At the r2SCAN ΔSCF level, a Zn atom (neighbours O at 1.86, 1.88 and 1.91 Å; nearest metal Zn at 2.74 Å; 2.52 Å from the defect) at an O vacancy (charge +2; the missing O was bonded to 1 In, 1 Ga and 2 Zn; nearest metals Zn at 1.9 Å, Ga at 2.1 Å, Zn at 2.5 Å, In at 3.0 Å and Ga at 3.1 Å) in amorphous InGaZnO4 (remark: not checked against measurements; a learned potential made the glass; without the cell's charged background, about 0.2 eV higher per unit of positive charge) shows a Zn 2p XPS binding energy shift vs. the mean over Zn atoms in the defect-free film of 1.16 eV.